First-principles data

| Compound | Space group | Theory | Result |
|---|---|---|---|
| SrSn₂Te₃ | Pmc2₁ | r²SCAN+rVV10 | volume 33.5 Å³ per atom |
| BaMg₇Zn₅ | Imm2 | DFT-r2SCAN | mean Bader basin volume (Ba) 28.2 Å³; mean Bader basin volume (Mg) 10.3 Å³; mean Bader basin volume (Zn) 31.3 Å³ |
| KCeHg₂Br₈ | P-1 | r²SCAN+rVV10 | effective density of valence states at 300 K 2.1e+21 per cm³; distance to the next valence band of its spin 1.72 eV; distance to the valence top of the other spin 1.73 eV |
| RbAg(SeO₄)₂ | C2/m | DFT-r2SCAN | energy of formation -0.77 eV per atom |
| ZrCo₂RuB | P4/mmm | DFT-r2SCAN | interband ε2 (0.5 eV) 26; interband ε2 (0.75 eV) 22; interband ε2 (1 eV) 23; interband ε2 (1.25 eV) 20; interband ε2 (1.5 eV) 21; interband ε2 (2 eV) 24 |
| LiCu2PdCl6 | P1 | DFT-r2SCAN | volume 21.4 Å³ per atom |
| LaY(PO₄)₂ | P-3m1 | DFT-r2SCAN | bulk over shear modulus 2.64; longitudinal sound speed 6.42 km/s; transverse sound speed 3.22 km/s; mean sound speed 3.61 km/s; Debye temperature 443 K; minimum lattice thermal conductivity 1.2 W/(m K) |
| CsPbF₅ | Imma | DFT-r2SCAN | gap slope with pressure 34.4 meV/GPa; calculated gap slope with log volume -0.61 eV; calculated least direct gap slope with log volume -0.71 eV; hydrostatic bulk modulus 17.8 GPa |
| LiMoF₆ | C2/m | DFT-HSE06 | sizes of the largest moments within atomic spheres (Mo) 0.53 μB |
| K2TlIrBr6 | R-3 | r²SCAN+rVV10 | energy above hull 44 meV/atom; cohesive energy 3.16 eV/atom; density 4.94 g/cm³; formation energy with spin-orbit coupling -1.076 eV/atom |
| Cd₃Te₂S | P3m1 | r²SCAN shifted to the HSE06 gap+SOC | refractive index at 589 nm (across c) 2.73; refractive index at 589 nm (along c) 2.80 |
| Fr₂TiF₆ | P-3m1 | r²SCAN+U | energy above hull 0.0 meV/atom; density 5.71 g/cm³; formation energy with spin-orbit coupling -3.488 eV/atom |
| CeGdSe₃ | Pnma | r²SCAN+rVV10 | site moments (Ce) 0.99 μB |
| Sr₂YPt₄Zn₃ | P-4m2 | DFT-r2SCAN | resistivity times mean free path along worst axis 20.8 ×10⁻¹⁶ Ω m² |
| AgPSe₃ | C2/m | r²SCAN+rVV10 shifted to the HSE06 gap | calculated onset above band gap 0.22 eV; onset of direct absorption at 10 per μm 1.87 eV; direct absorption at 589 nm 19 per μm; efficiency of an ideal solar cell 0.5 μm thick by direct absorption 23.9 % |
| HgCrPuO₆ | C2/c | r²SCAN+U | nearest neighbours (Cr–O) 1.94 Å; nearest neighbours (Pu–O) 1.94 Å; nearest neighbours (Hg–O) 2.03 Å |